PBE+D3(BJ) run on Ga₃InSb₄ (Cm), Mg dopant on an In site, 1 in 4 finished: calculated E_gap (HOMO-LUMO) = 0.000 eV
DFT-PBEsol run on Pt₄GeSi₃ (Pmc2₁), neutral N interstitial, 32-atom cell, from the pure elements finished: energy of formation = 1.70 eV
DFT-PBEsol run on Li₄ZrTiO₆ (C2) finished: average distance from Zr to its 6 nearest neighbors = 2.085 Å, average distance from Ti to its 6 nearest neighbors = 1.974 Å
DFT-PBEsol run on Al3In3P4As2 (Cm) finished: heat of formation = -0.35 eV per atom